First-principles data

MoSi2-type TaNi2 by r²SCAN => energy released upon reaction with solid Mg 0.00 eV/atom